Computed values

Compound & Case & Theory & Remark & Result \\
\hline
reaction [Co(H2O)6]²⁺ + S2O3²⁻ ⇌ [Co(S2O3)(H2O)5] + H2O in aqueous solution & ligand, in any protonation state: thiosulfate & LC-ωPBE-D3(BJ)/SMD//B3LYP-D4 with no outer waters & the same calculation in ωB97M-V/SMD missed its lab check; the method's mean absolute error on like measurements is 8.8 log units & log₁₀ K_bind (25 °C) 12.4 \\
formation of [Sn(NH3)4]²⁺ from [Sn(NH3)3(H2O)2]²⁺ and NH3 with release of 2 H2O in aqueous solution & - & PBE0-D3(BJ)/SMD//B3LYP-D4 with no outer waters & the same calculation in ωB97M-V/SMD missed its lab check; the method's mean absolute error on like measurements is 8.8 log units & log₁₀ K_bind (25 °C) 3.4 \\
[Ni(H2O)6]^2+ + C2H3N3 <=> [Ni(C2H3N3)(H2O)5]^2+ + H2O (aqueous) & ligand, in any protonation state: 1,2,4-triazole & r²SCAN-D4/SMD//B3LYP-D4 with 12 explicit outer waters & the same calculation in ωB97M-V/SMD missed its lab check; the method's mean absolute error on like measurements is 1.9 log units & log₁₀ K_bind (25 °C) 4.7 \\
complexation equilibrium [InCl(H2O)5]²⁺ + Cl⁻ ⇌ [InCl2(H2O)4]⁺ + H2O in water & - & ωB97M-V/SMD//B3LYP-D4 with no outer waters & this method missed its lab check; the method's mean absolute error on like measurements is 8.1 log units & log₁₀ K_bind (25 °C) 12.2; ΔrG° at 25 °C -69.9 kJ mol⁻¹ \\
complex formation step LaF(H2O)8²⁺ + F⁻ ⇄ LaF2(H2O)6⁺ + 2 H2O in aqueous medium & - & LC-ωPBE-D3(BJ)/SMD//B3LYP-D4 with no outer waters & the same calculation in ωB97M-V/SMD missed its lab check; the method's mean absolute error on like measurements is 8.8 log units & log₁₀ K_bind (25 °C) 14.3 \\
the aqueous equilibrium [Ga(H2O)6]³⁺ + CH5N ⇌ [Ga(CH5N)(H2O)5]³⁺ + H2O & ligand, in any protonation state: methylamine & r²SCAN-D4/SMD//B3LYP-D4 with 12 explicit outer waters & the same calculation in ωB97M-V/SMD missed its lab check; the method's mean absolute error on like measurements is 1.9 log units & log₁₀ K_bind (25 °C) 6.2 \\
[Co(H2O)6]^2+ + C3H3NS <=> [Co(C3H3NS)(H2O)5]^2+ + H2O (aqueous) & ligand, in any protonation state: thiazole & ωB97M-V/C-PCM//B3LYP-D4 with no outer waters & the same calculation in ωB97M-V/SMD missed its lab check & log₁₀ K_bind (25 °C) 1.8 \\
complex formation in water according to [Ni(H2O)6]²⁺ + C6H5O7³⁻ = [Ni(C6H5O7)(H2O)3]⁻ + 3 H2O & ligand, in any protonation state: citrate & LC-ωPBE-D3(BJ)/SMD//B3LYP-D4 with no outer waters & the same calculation in ωB97M-V/SMD missed its lab check; the method's mean absolute error on like measurements is 8.8 log units & log₁₀ K_bind (25 °C) 23.7 \\